Simulation summary

compound  space group  theory  E_inv (r2SCAN, negative for inverted bands) [eV]
Na2AuSb  Cmcm  r2SCAN with spin-orbit coupling  0.47
As2TeI  R-3m  r2SCAN with spin-orbit coupling  -0.37
BaThN2  P63/mmc  r2SCAN with spin-orbit coupling  0.67
Au2ScLiSb2  P-4m2  r2SCAN with spin-orbit coupling  0.36